At the hybrid DFT (HSE06) level, arsenic at the sulfur position (AsS) in Be2STe [I-42d] (1/8 substitution) (remark: doubtful) shows a net spin magnetic moment per cell of 1 μB.
According to RS-DDH, phosphorus at the selenium position (PSe) (next to 4 Zn) in MgZnSSe [Cm] (11.1% P doping) (remark: doubtful) has a net spin magnetic moment per cell of 1 μB.
According to DFT (r2SCAN), scandium at the strontium position (Sc_Sr) (6-fold site) in palmierite-type strontium orthovanadate (1/12 substitution) has a net spin magnetic moment per cell of 1 μB and a max. atomic spin moment ms of 0.121 μB.
According to DFT (r2SCAN), V substituting for Sr in Sr2SnO4 [Cmce] (25% V) has a net spin magnetic moment per cell of 1 μB and a max. atomic spin moment ms of 0.768 μB.
According to DD-r²SCANH, a neutral vacancy on the indium sublattice (VIn) (site 2 of 3) in In3Al4P6As [Cm] (periodic cell with 42 atoms) (remark: doubtful) has a net spin magnetic moment per cell of 3 μB.
According to DFT (PBEsol), tellurium at the iodine position (TeI) (site 1 of 3) in CsBe2I5 [C2] (1/20 substitution) has a net spin magnetic moment per cell of 1 μB and a max. atomic spin moment ms of 0.307 μB.
At the DFT (PBEsol) level, a neutral vacancy on the silicon sublattice (VSi) (site 3 of 5) in Ge11Si5 [Cm] (periodic cell with 48 atoms) (remark: doubtful) shows a net spin magnetic moment per cell of 0.418 μB and a max. atomic spin moment ms of 0.038 μB.
At the DFT (r2SCAN) level, chromium at the selenium position (CrSe) (site 1 of 2) in ε-indium(II) selenide (1/16 substitution) shows a net spin magnetic moment per cell of 4 μB and a max. atomic spin moment ms of 4.094 μB.
According to AK13, mercury at the gallium position (HgGa) (site 2 of 2) in MnGa2S2Se2 [P1] (1/10 substitution) has a net spin magnetic moment per cell of 24 μB and a max. atomic spin moment ms of 4.474 μB.
According to vdW-DF-cx, Mn substituting for Li (site 2 of 2) in Cs2Li3GaO4 [Ibam] (1 in 12) (remark: doubtful: the moment doesn't fit the electron count, so bands are partly filled on this k-mesh) has a net spin magnetic moment per cell of 4.111 μB and a max. atomic spin moment ms of 3.812 μB.
According to hybrid DFT (HSE06), Gd substituting for Ba in cubic BaZrO3 [Pm-3m] (12.5% Gd) (remark: doubtful) has a net spin magnetic moment per cell of 7.001 μB and a max. atomic spin moment ms of 6.973 μB.
At the hybrid DFT (HSE06) level, iron at the copper position (FeCu) (4-fold site) in Mn3Cu3Se8 [R-3m] (1/6 substitution) shows a net spin magnetic moment per cell of 23.04 μB and a max. atomic spin moment ms of 3.871 μB.
At the r²SCAN+rVV10 level, Co substituting for Re in ReSTe [I-4m2] (1 in 8) (remark: doubtful: the moment doesn't fit the electron count, so bands are partly filled on this k-mesh) shows a net spin magnetic moment per cell of 1.333 μB and a max. atomic spin moment ms of 1.384 μB.
According to DFT (LDA), arsenic at the selenium position (AsSe) (next to 1 Hg and 3 Zn) in HgZn3Se2Te2 [R3m] (12.5% As doping) (remark: doubtful) has a net spin magnetic moment per cell of 0.000 μB and a max. atomic spin moment ms of 0.000 μB.
At the DFT (r2SCAN) level, a neutral Cu interstitial in Co4B6O13 [I-43m] (46-atom cell) (remark: not the ground state) shows a net spin magnetic moment per cell of 23 μB and a max. atomic spin moment ms of 2.562 μB.
At the vdW-DF2 level, barium at the rubidium position (Ba_Rb) in Rb2KVOF5 [I4mm] (1/6 substitution) shows a net spin magnetic moment per cell of 4 μB and a max. atomic spin moment ms of 1.397 μB.